## Y2C electride (R-3m), (11-20) slab, film thickness 10.7 Å
SG4 results
remark: doubtful: it includes the strain energy of another functional's geometry
E_surf: 1.39 J m⁻²

## monoclinic InGeTe3 (P2_1/m), (010) slab, film thickness 6.4 Å
PET-OMAD-S (machine-learned potential) results
E_surf: 0.31 J m⁻²

## orthorhombic TaNb2 (Cmmm), (010) slab, film thickness 6.9 Å
PET-MAD-S 1.6 (machine-learned potential) results
E_surf: 2.42 J m⁻²

## monoclinic Rb2CdSbH (P2_1/m), (010) slab, film thickness 4.7 Å
HISS+SOC results
remark: doubtful: it includes the strain energy of another functional's geometry
E_surf: 0.30 J m⁻²

## hexagonal CaY3 (P6_3/mmc), (0001) slab, film thickness 11.4 Å
HSE06 hybrid DFT results
remark: doubtful: it includes the strain energy of another functional's geometry
E_surf: 0.90 J m⁻²

## orthorhombic Nb8Fe (Fmmm), (001) slab, film thickness 13.6 Å
HSEsol results
remark: doubtful: it includes the strain energy of another functional's geometry
E_surf: 2.62 J m⁻²

## orthorhombic Sr3Al2Ge2 (Immm), (010) slab, film thickness 4.8 Å
DFT (PBEsol) results
E_surf: 0.80 J m⁻²

## Ir3Co (R-3m), (11-20) surface, 8.0 Å film
r2SCAN meta-GGA results
remark: doubtful
E_surf: 2.94 J m⁻²

## Cd3Zn2S3Se2 (Imm2), (100) surface, 6.0 Å film
HSE06 hybrid DFT results
E_surf: 0.40 J m⁻²

## monoclinic TaNb10 (C2/m), (110) slab, film thickness 9.6 Å
HSE12s results
remark: doubtful: it includes the strain energy of another functional's geometry
E_surf: 2.57 J m⁻²

## trigonal NiAuIn2 (P-3m1), (11-20) slab, film thickness 4.2 Å
HISS results
remark: doubtful: it includes the strain energy of another functional's geometry
E_surf: 1.00 J m⁻²

## TaW2Mo8 (C2/m), (001) surface, 11.9 Å film
optPBE-vdW results
remark: doubtful: it includes the strain energy of another functional's geometry
E_surf: 3.30 J m⁻²